DFT results

An ordered monolayer of the amine C18H39N (R-NH2 → RNH2*, R = octadecyl) on bare Pt(111) (3.75 molecules per nm², 1 per cell) was studied in optB88-vdW on rev-vdW-DF2 geometries (remark: this kind of calculation missed its lab check; such changes were mostly too negative; noisy by about 0.05 eV), where its work function difference (coated minus uncoated) equals -3.15 eV.